DFT results

| compound | symmetry | method | remark | ΔE$_{mix}$ vs. Cm Ag$_{2}$HgGeS$_{3}$Te and Cm Cu$_{2}$HgGeS$_{3}$Te [meV per atom] |
|---|---|---|---|---|
| CuAgHgGeS$_{3}$Te | P1 | rVV10 | doubtful: it includes the strain energy of another functional's geometry | -2.256 |